DFT results

Q: What does r2SCAN give for Zr6RhZn5 (Immm) (remark: metallic, and in good metals electrons carry most of the heat)?
A: The K/μ is 3.04, the longitudinal wave velocity is 4.87 km/s, the vt is 2.33 km/s, the mean sound velocity vm is 2.62 km/s, the Debye temp. is 296 K and the minimum lattice thermal conductivity κ_min is 0.76 W/(m K).

Q: What does r2SCAN give for La2Ni4IrGe3 (P-4m2) (remark: metallic, and in good metals electrons carry most of the heat)?
A: The K/μ is 3.20, the longitudinal wave velocity is 4.40 km/s, the vt is 2.07 km/s, the mean sound velocity vm is 2.33 km/s, the Debye temp. is 269 K and the minimum lattice thermal conductivity κ_min is 0.72 W/(m K).

Q: What does r2SCAN+rVV10 give for HgH4TeO6 (Pna21)?
A: The K/μ is 2.13, the longitudinal wave velocity is 3.80 km/s, the vt is 2.04 km/s, the mean sound velocity vm is 2.28 km/s, the Debye temp. is 310 K and the minimum lattice thermal conductivity κ_min is 0.91 W/(m K).

Q: What does r2SCAN give for Zr2Zn3 (P4/mbm) (remark: metallic, and in good metals electrons carry most of the heat)?
A: The K/μ is 2.41, the longitudinal wave velocity is 4.99 km/s, the vt is 2.58 km/s, the mean sound velocity vm is 2.89 km/s, the Debye temp. is 330 K and the minimum lattice thermal conductivity κ_min is 0.83 W/(m K).

Task: estimate the r2SCAN result for Ca2MgAu2Ga3 (Cm) (remark: metallic, and in good metals electrons carry most of the heat).
Answer: K/μ 1.95, longitudinal wave velocity 3.95 km/s, vt 2.18 km/s, mean sound velocity vm 2.43 km/s, Debye temp. 264 K and minimum lattice thermal conductivity κ_min 0.62 W/(m K)

Task: estimate the r2SCAN+U result for Fe3B7O14 (Cc).
Answer: K/μ 1.45, longitudinal wave velocity 8.84 km/s, vt 5.30 km/s, mean sound velocity vm 5.86 km/s, Debye temp. 835 K and minimum lattice thermal conductivity κ_min 2.5 W/(m K)

Q: What does r2SCAN give for NbFeRuAl (F-43m)?
A: The K/μ is 1.73, the longitudinal wave velocity is 7.04 km/s, the vt is 4.02 km/s, the mean sound velocity vm is 4.47 km/s, the Debye temp. is 556 K and the minimum lattice thermal conductivity κ_min is 1.5 W/(m K).

Q: What does r2SCAN give for Ba2Sr3In6 (P-6m2) (remark: metallic, and in good metals electrons carry most of the heat)?
A: The K/μ is 1.98, the longitudinal wave velocity is 3.08 km/s, the vt is 1.69 km/s, the mean sound velocity vm is 1.88 km/s, the Debye temp. is 172 K and the minimum lattice thermal conductivity κ_min is 0.34 W/(m K).

Task: estimate the r2SCAN result for SrPtAl2Ge (I4mm) (remark: metallic, and in good metals electrons carry most of the heat).
Answer: K/μ 1.75, longitudinal wave velocity 4.77 km/s, vt 2.72 km/s, mean sound velocity vm 3.02 km/s, Debye temp. 331 K and minimum lattice thermal conductivity κ_min 0.77 W/(m K)

Task: estimate the r2SCAN result for V6Ga2Al (P-1) (remark: metallic, and in good metals electrons carry most of the heat).
Answer: K/μ 2.23, longitudinal wave velocity 6.52 km/s, vt 3.45 km/s, mean sound velocity vm 3.86 km/s, Debye temp. 480 K and minimum lattice thermal conductivity κ_min 1.3 W/(m K)

Task: estimate the r2SCAN+U result for La3Fe2O10 (C2/m) (remark: metallic, and in good metals electrons carry most of the heat).
Answer: K/μ 2.66, longitudinal wave velocity 5.60 km/s, vt 2.80 km/s, mean sound velocity vm 3.14 km/s, Debye temp. 400 K and minimum lattice thermal conductivity κ_min 1.1 W/(m K)

Q: What does r2SCAN+rVV10 give for MgCdTe2 (Amm2)?
A: The K/μ is 2.35, the longitudinal wave velocity is 2.77 km/s, the vt is 1.44 km/s, the mean sound velocity vm is 1.62 km/s, the Debye temp. is 149 K and the minimum lattice thermal conductivity κ_min is 0.30 W/(m K).

Task: estimate the r2SCAN+rVV10 result for Y6CoTe2 (Amm2) (remark: metallic, and in good metals electrons carry most of the heat).
Answer: K/μ 1.69, longitudinal wave velocity 4.24 km/s, vt 2.44 km/s, mean sound velocity vm 2.71 km/s, Debye temp. 270 K and minimum lattice thermal conductivity κ_min 0.57 W/(m K)

Q: What does r2SCAN+rVV10 give for RbAgHfTe3 (P21/m)?
A: The K/μ is 2.00, the longitudinal wave velocity is 2.65 km/s, the vt is 1.45 km/s, the mean sound velocity vm is 1.62 km/s, the Debye temp. is 152 K and the minimum lattice thermal conductivity κ_min is 0.31 W/(m K).

Q: What does r2SCAN give for NaAg3O2 (Ibam)?
A: The K/μ is 4.43, the longitudinal wave velocity is 3.70 km/s, the vt is 1.54 km/s, the mean sound velocity vm is 1.74 km/s, the Debye temp. is 207 K and the minimum lattice thermal conductivity κ_min is 0.60 W/(m K).

Task: estimate the r2SCAN+U result for Bi2CoMnO6 (C2/c).
Answer: K/μ 2.05, longitudinal wave velocity 4.97 km/s, vt 2.70 km/s, mean sound velocity vm 3.02 km/s, Debye temp. 393 K and minimum lattice thermal conductivity κ_min 1.1 W/(m K)

Task: estimate the r2SCAN+rVV10 result for CsBa2SnS4Cl (P21/c).
Answer: K/μ 2.28, longitudinal wave velocity 3.56 km/s, vt 1.88 km/s, mean sound velocity vm 2.10 km/s, Debye temp. 199 K and minimum lattice thermal conductivity κ_min 0.42 W/(m K)

Q: What does r2SCAN give for Sr2ZnHfS5 (Cmc21)?
A: The K/μ is 1.72, the longitudinal wave velocity is 4.44 km/s, the vt is 2.54 km/s, the mean sound velocity vm is 2.82 km/s, the Debye temp. is 296 K and the minimum lattice thermal conductivity κ_min is 0.66 W/(m K).

Q: What does r2SCAN give for Sr2Ir3O9 (I23) (remark: metallic, and in good metals electrons carry most of the heat)?
A: The K/μ is 1.67, the longitudinal wave velocity is 4.88 km/s, the vt is 2.81 km/s, the mean sound velocity vm is 3.12 km/s, the Debye temp. is 388 K and the minimum lattice thermal conductivity κ_min is 1.0 W/(m K).

Task: estimate the r2SCAN+rVV10 result for Ba3Pd4Sb4 (Pmmm) (remark: metallic, and in good metals electrons carry most of the heat).
Answer: K/μ 2.34, longitudinal wave velocity 3.77 km/s, vt 1.97 km/s, mean sound velocity vm 2.20 km/s, Debye temp. 218 K and minimum lattice thermal conductivity κ_min 0.48 W/(m K)

Q: What does r2SCAN give for NaPb (I41/acd)?
A: The K/μ is 1.63, the longitudinal wave velocity is 2.31 km/s, the vt is 1.34 km/s, the mean sound velocity vm is 1.49 km/s, the Debye temp. is 140 K and the minimum lattice thermal conductivity κ_min is 0.28 W/(m K).

Task: estimate the r2SCAN result for VNiRu2 (P4/mmm) (remark: metallic, and in good metals electrons carry most of the heat).
Answer: K/μ 2.07, longitudinal wave velocity 6.71 km/s, vt 3.64 km/s, mean sound velocity vm 4.06 km/s, Debye temp. 519 K and minimum lattice thermal conductivity κ_min 1.4 W/(m K)

Q: What does r2SCAN+rVV10 give for CuC4ONH7Cl (C2/m)?
A: The K/μ is 3.49, the longitudinal wave velocity is 3.14 km/s, the vt is 1.43 km/s, the mean sound velocity vm is 1.61 km/s, the Debye temp. is 223 K and the minimum lattice thermal conductivity κ_min is 0.72 W/(m K).

Q: What does r2SCAN give for Ta6MnIn (Pm-3) (remark: metallic, and in good metals electrons carry most of the heat)?
A: The K/μ is 1.80, the longitudinal wave velocity is 4.62 km/s, the vt is 2.61 km/s, the mean sound velocity vm is 2.90 km/s, the Debye temp. is 331 K and the minimum lattice thermal conductivity κ_min is 0.80 W/(m K).

Q: What does r2SCAN give for Li8CeO6 (R-3)?
A: The K/μ is 1.61, the longitudinal wave velocity is 6.78 km/s, the vt is 3.95 km/s, the mean sound velocity vm is 4.38 km/s, the Debye temp. is 613 K and the minimum lattice thermal conductivity κ_min is 1.8 W/(m K).

Q: What does r2SCAN give for HfZr2 (P-62m) (remark: metallic, and in good metals electrons carry most of the heat)?
A: The K/μ is 2.11, the longitudinal wave velocity is 4.35 km/s, the vt is 2.35 km/s, the mean sound velocity vm is 2.62 km/s, the Debye temp. is 274 K and the minimum lattice thermal conductivity κ_min is 0.62 W/(m K).

Task: estimate the r2SCAN result for BiGa2OF7 (Imm2).
Answer: K/μ 3.73, longitudinal wave velocity 4.16 km/s, vt 1.85 km/s, mean sound velocity vm 2.09 km/s, Debye temp. 257 K and minimum lattice thermal conductivity κ_min 0.75 W/(m K)

Task: estimate the r2SCAN result for BaSnV2O8 (C2/m).
Answer: K/μ 1.77, longitudinal wave velocity 4.65 km/s, vt 2.64 km/s, mean sound velocity vm 2.94 km/s, Debye temp. 348 K and minimum lattice thermal conductivity κ_min 0.88 W/(m K)

Q: What does r2SCAN give for La2NiZn3Ga4 (P-4m2) (remark: metallic, and in good metals electrons carry most of the heat)?
A: The K/μ is 1.98, the longitudinal wave velocity is 4.49 km/s, the vt is 2.47 km/s, the mean sound velocity vm is 2.75 km/s, the Debye temp. is 307 K and the minimum lattice thermal conductivity κ_min is 0.74 W/(m K).

Task: estimate the r2SCAN+rVV10 result for CmBr2F (R3m).
Answer: K/μ 2.04, longitudinal wave velocity 2.74 km/s, vt 1.49 km/s, mean sound velocity vm 1.66 km/s, Debye temp. 169 K and minimum lattice thermal conductivity κ_min 0.37 W/(m K)

Task: estimate the r2SCAN result for Ba3Sr3Au4 (Amm2) (remark: metallic, and in good metals electrons carry most of the heat).
Answer: K/μ 2.49, longitudinal wave velocity 2.53 km/s, vt 1.29 km/s, mean sound velocity vm 1.45 km/s, Debye temp. 132 K and minimum lattice thermal conductivity κ_min 0.27 W/(m K)

Task: estimate the r2SCAN result for Au7Al2Sn2 (P-1) (remark: metallic, and in good metals electrons carry most of the heat).
Answer: K/μ 4.66, longitudinal wave velocity 2.99 km/s, vt 1.22 km/s, mean sound velocity vm 1.38 km/s, Debye temp. 153 K and minimum lattice thermal conductivity κ_min 0.42 W/(m K)